Calculated properties

At the HISS level, the (11-20) surface of YCo2Zn (R3m) (8.0 Å film) shows a density of states N(E) averaged over approximately E_F ± 0.2 eV of 0.379 states/eV per atom, a spin polarization around the Fermi energy of -8.71 % and a largest on-site spin moment of 1.999 Bohr magnetons.